Compound & Symmetry & Case & Theory & Remark & Result \\
\hline
ZrC & Fm$\bar{3}$m & under uniaxial tension along [100], all other stress components relaxed & r²SCAN & - & strain energy (at 1% tensile strain) 1.7 meV/atom; strain energy (at 2.5% tensile strain) 10.0 meV/atom; strain energy (at 5% tensile strain) 36.4 meV/atom; strain energy (at 7.5% tensile strain) 74.9 meV/atom \\
Pd$_{2}$Si & P$\bar{6}$2m & Zn$_{Pd}$ center, energetically preferred site among the inequivalent ones & RPBE on r2SCAN geometries & not checked against measurements & solution energy (against bulk Zn and bulk Pd) 0.73 eV \\
Ti(CH$_{3}$)Cl$_{3}$* + SiI$_{3}$* → Ti(CH$_{3}$)Cl$_{2}$* + SiClI$_{3}$* on the Si-terminated C49-TiSi$_{2}$(021) surface, Miller indices referred to axes a < c < b & - & - & r2SCAN+rVV10//rev-vdW-DF2 & this method puts whole depositions too far uphill; an adsorbed state has a lower form, perhaps behind a barrier; the surface itself rearranges; an adsorbate has partly split & reaction energy (each species adsorbed separately) 0.08 eV \\
(2×2)-O/Ru(0001), 0.25 ML in hcp hollow sites & - & band of the scissor of CH2 bonded to C and Zn (one mode per cell) at the reacting site after the step ZnEt2 → ZnEt* + Et*, computational cell 1.0 nm² in area & GGA-PBEsol & not checked against measurements; the product may have lower forms & infrared intensity (per cell, field normal to the surface) 0.5 km/mol \\